Task: estimate the r²SCAN+rVV10 result for Mo_5/α-cristobalite SiO2(101) with 4.9 single Si–OH groups per nm² (without surface reaction) (remark: this method missed its lab check; may include a change of the surface itself; rests on an intact structure that is metastable against reacting with the surface; the flat form isn't level).
Answer: energy of the heaped or upright form less the flat-lying form -2.19 eV

Q: What does RPBE on rescaled rev-vdW-DF2 geometries give for a single Hf-for-Mo substitution 4.6 Å deep in the Si-terminated (10-11) slab of hexagonal MoSi2 (remark: the same calculation in rev-vdW-DF2 missed its lab check on pure metals)?
A: The energy to replace one molybdenum atom with hafnium using the elemental solids as reservoirs is 0.32 eV.

Task: estimate the r²SCAN with semicore states result for an O atom (bonded to 4 In at 2.17 to 2.34 Å) in amorphous multicomponent oxide with In, Ga and Zn cations in a mole ratio of 3:1:2 (quenched structure 4, no defects) (remark: such values missed their lab check; a learned potential made the glass).
Answer: oxygen-17 quadrupolar coupling C_Q 2.22 MHz

Q: What does r²SCAN on r²SCAN+rVV10 geometries give for a Pca2_1 HfO2 (001) slab in vacuum (6 cation layers) (polar c axis, 1 HF adsorbed on each surface per 26 Å² cell, surfaces labeled by the as-cut polarization) (remark: not checked against measurements; the film left that phase as it relaxed, and what it became depends on the search; rough, as the bare film leaves this phase)?
A: The E_ads per HF on the clean slab (negative if exothermic) is -2.161 eV.

Task: estimate the HSE06 on r²SCAN geometries result for an O atom (bonded to 2 In and 1 Ga; to 3 In and 1 Ga without the defect; 2.90 Å from the defect) at interstitial H (charge -1; as a hydroxyl; nearest metals Ga at 2.4 Å, Zn at 2.4 Å, Ga at 2.6 Å, In at 2.8 Å and Zn at 2.9 Å) in amorphous multicomponent oxide with In, Ga and Zn cations in a mole ratio of 2:2:1 (remark: such values missed their lab check; a learned potential made the glass; it may ionize in a larger cell; metals trap two of the electrons, and in HSE06 such forms are almost never as stable as charge +1).
Answer: oxygen-17 quadrupolar coupling C_Q 5.37 MHz

Q: What does HSE06 + Boltzmann transport with a constant relaxation time give for CrB-type CaSi (Cmcm) (r2SCAN structure, axes c < a < b) (remark: the same calculation in r2SCAN missed its lab check on Hall coefficients for a constant mean free path; the mean Hall coefficient's sign depends on the scattering that is assumed; so anisotropic that a polycrystal's value can lie far from the mean)?
A: The ordinary RH at 295 K (H ∥ a, low-field limit, negative if electron-like) is -7.52 ×10⁻¹⁰ m³/C, the low-field ordinary Hall constant at 295 K for a field applied along the b direction (positive if hole-like) is 17.5 ×10⁻¹⁰ m³/C, the initial slope dρ_H/dB of the ordinary Hall resistivity at 295 K for B ∥ c (negative if electron-like) is 6.85 ×10⁻¹⁰ m³/C and the ordinary RH at 295 K (low-field limit, directional average, negative if electron-like) is 5.60 ×10⁻¹⁰ m³/C.

Task: estimate the ωB97M-V//ωB97X-D3(BJ) result for the gas-phase dissociative electron attachment e⁻ + In(dmae) → In + dmae⁻ (dmae: 2-dimethylaminoethoxo) (remark: not checked against measurements).
Answer: thermodynamic energy threshold E_thr at 0 K 2.06 eV

Task: estimate the B2GP-PLYP-D3(BJ)//ωB97X-D3(BJ) result for the gas-phase dissociative ionization e⁻ + ReO(NMe2) → Re(NMe2)⁺ + O + 2 e⁻ (remark: not checked against measurements; a ground state's spin is unsure).
Answer: thermodynamic energy threshold E_thr at 0 K 13.89 eV

Task: estimate the rev-vdW-DF2 result for Mo(CH3C(CH2)(CH3)N)/Mo5Si3(110) (Si-terminated).
Answer: nearest-neighbour Mo_ads–Si_surf distance 2.42 Å, minimum Mo(ads)-Mo(surf) bond distance 2.79 Å, nearest-neighbour N_ads–Mo_surf distance 2.06 Å, Mo–C bond length in the adsorbate 2.13 Å, intramolecular C–C bond length of the adsorbed species 1.53 Å and Mo–N bond length in the adsorbate 2.25 Å

Task: estimate the transition-state theory on rev-vdW-DF2//r²SCAN+rVV10 result for the reaction N-H* + WCl5 → N-WCl4* + HCl at a full inhibitor layer of acetic acid (bound by AcOH + NH2* → C2H3O2* + NH3; 4.3 per nm²), less one molecule per cell, on a-Si3N4 slab terminated by NH2 (4.3 nm⁻²) and NH (4.3 nm⁻²) (surface cell area 1.16 nm², p = 10 Pa) (remark: not checked against measurements; an unconfirmed saddle; its edge-sharing tetrahedra may be unusually reactive; one patch of a glass that a learned potential made; the slab has a lower form; with estimated vibrations).
Answer: Arrhenius parameter Ea for the rate constant from the adsorbed state at 400 °C 1.49 eV, log k (base 10, k in s⁻¹) for the surface reaction from the adsorbed state at 400 °C 2.1 and decadic logarithm of the reaction probability per incident molecule at 400 °C -7.7

Q: What does RPBE//rev-vdW-DF2 give for the (100) surface plane of Rh2Si (No. 62) (outer planes as cut: Si/Rh/Rh/Rh at depths of 0.0/0.3/1.1/1.3 Å, axes: 5.5 × 3.9 × 7.4 Å) (remark: not checked against measurements)?
A: The E_surf is 2.03 J m-2.

Task: estimate the HSE06 result for O-deficient site (V_O) with 2 H added, close to the monoclinic HfO2(001)/a-SiO2 interface (d = 0.5 Å from interface 2 into m-HfO2) (remark: one site in one model; this method missed its lab check).
Answer: isotropic HFCC (29Si) of the atom with the largest spin population, charge state +1 -1327.2 MHz

Q: What does CCSD(T)//ωB97X-D3(BJ) give for the gas-phase dissociative ionization e⁻ + Te(OH)(OiPr) → Te(OH) + OiPr⁺ (rearranged) + 2 e⁻ (remark: not checked against measurements)?
A: The thermodynamic energy threshold E_thr at 0 K is 8.22 eV.

Q: What does r²SCAN+rVV10 give for Mo single atom on free-standing 1L 1T-PtSe2 with one V_Pt (landing site for approach from below) (remark: this method missed its lab check)?
A: The Δz from the sheet mid-plane (positive upward) is 0.08 Å.

Q: What does r²SCAN ΔSCF give for V_Sn-V_O in tetragonal stannous oxide (charge 0, atom: Sn with 4 O at 2.13 to 2.47 Å, 4.3 Å from the defect) (remark: such values missed their lab check, which had only other elements)?
A: The ΔEB(Sn 3d) relative to the perfect crystal is 0.12 eV, the initial-state contribution to the Sn 3d core-level shift relative to the perfect crystal is 0.13 eV and the final-state contribution to the Sn 3d core-level shift relative to the perfect crystal is -0.01 eV.

Q: What does r²SCAN + Boltzmann transport with a constant mean free path give for IrCuAl2 (Cmme) (r2SCAN structure, axes a < c < b) (remark: this method missed its lab check; a component's sign depends on the scattering that is assumed; the bands' parts of the mean Hall coefficient nearly cancel, so unequal scattering could change even its sign; so anisotropic that a polycrystal's value can lie far from the mean)?
A: The ordinary RH at 295 K (H ∥ a, low-field limit, negative if electron-like) is 14.8 ×10⁻¹⁰ m³/C, the low-field ordinary Hall constant at 295 K for a field applied along the b direction (positive if hole-like) is 16.6 ×10⁻¹⁰ m³/C, the initial slope dρ_H/dB of the ordinary Hall resistivity at 295 K for B ∥ c (negative if electron-like) is -21.5 ×10⁻¹⁰ m³/C and the ordinary RH at 295 K (low-field limit, directional average, negative if electron-like) is 3.29 ×10⁻¹⁰ m³/C.

Task: estimate the HSE06 (relaxed in HSE06) result for interstitial H in amorphous In-Zn oxide (In:Zn = 1:2) (mean over samples, Fermi level at the conduction band minimum, against ½H2) (remark: a learned potential made the glass; the activation energy is too high, to judge by measurements).
Answer: sum of the lowest formation energy and the long-range migration barrier, charge +1 0.07 eV

Task: estimate the ωB97X-D3(BJ) result for the reactant complex of the gas-phase abstraction Ru(EtCp)(dmpd) + CH3 → Ru(cyclo[C(CH2CH2)CHCHCHCH])(dmpd) + CH4 (doublet; dmpd: 2,4-dimethylpentadienyl).
Answer: scissile C–H bond distance 1.10 Å, MBO of the C–H bond that breaks in the reaction 0.96, distance between the C and H atoms that become bonded in the reaction 2.93 Å and C-H MBO (bond formed on reaction) 0.00

Q: What does PBEsol (partly with r²SCAN force constants) + T-matrix and Boltzmann transport give for Ru on C's site in 4H-SiC (P63mc) (4H polytype, quasi-cubic (k) C site, neutral, 1e20 defects/cm³, averaged over directions) (remark: the same calculation in r2SCAN missed its lab check; from a small supercell, whose images affect the defect strongly)?
A: The phonon thermal conductivity degradation (T = 300 K) is 66 % and the 300 K thermal resistivity rise due to defects is 4.6 m K/kW.

Task: estimate the r²SCAN+rVV10//rev-vdW-DF2 result for SiCl2N(CH3)2 on the Si-terminated (10-12) surface of NbSi2 (remark: the same calculation in rev-vdW-DF2 missed its lab check).
Answer: formation energy w.r.t. CH4(g), NH3(g), SiH4(g), HCl(g) and H2(g) -1.78 eV

Task: estimate the ωB97M-V/SMD//B3LYP-D4 with 12 explicit outer waters result for [MoOCl2(H2O)3] in aqueous solution (S = 0 state in an octahedral environment).
Answer: total IAO charge of the explicit outer hydration shell 0.26 e

Task: estimate the PBEsol on HSE06 geometries result for Al on La's site in hexagonal La2O3 (P-3m1) (charge -1, spin 1/2, about Cs symmetry, nucleus: O with 4 La at 2.32 to 2.43 Å, 2.43 Å from the atom with the most spin, mean of 2 alike) (remark: the cell is far too small for this state).
Answer: isotropic ¹⁷O HFCC -0.04 MHz, anisotropic ¹⁷O hyperfine coupling constant b (A∥ = a + 2b) -2.96 MHz, ¹⁷O quadrupole coupling constant 0.80 MHz and Voronoi spin population of the atom 0.064 electrons

Task: estimate the ωB97X-D3(BJ) result for gaseous GeMeF⁻ (doublet, anion of: fluoro(methyl)germanium).
Answer: zero-point energy 0.991 eV, lowest harmonic wavenumber ν̃_min 125 cm^-1 and largest harmonic wavenumber 3089 cm^-1

Task: estimate the ωB97M-V/SMD//B3LYP-D4 result for H3PO4-induced Y–O bond scission in Y(OH)2(H2O)-OSi(OH)3 (a cluster representing yttrium silicate) in water (with 3 extra explicit water molecules and 1 M etchant, route where the new group first attaches to the metal) (remark: this method missed its lab check; includes the metal's uptake of water; the metal may hold too few waters; forms with a further bridge, which can be much lower, were left out).
Answer: electronic energy change on forming the reactant complex from the isolated reactants -196.1 kJ mol⁻¹, electronic energy of transition state 1 (yttrium–oxygen bond formation) referenced to the infinitely separated reactants -188.5 kJ mol⁻¹, electronic energy ΔE of intermediate 1 (bond unbroken, new ligand other than H₂O on the metal centre) with respect to the free reactants -222.9 kJ mol⁻¹, ΔE_elec of transition state TS2 (2-fold H transfer) vs. separated reactants -180.9 kJ mol⁻¹, electronic energy of the second intermediate (bond intact, new non-water ligand on the metal) relative to separated reactants -206.6 kJ mol⁻¹ and electronic energy of the third transition state (Y–O bond breaking) with respect to the separated reactants -188.9 kJ mol⁻¹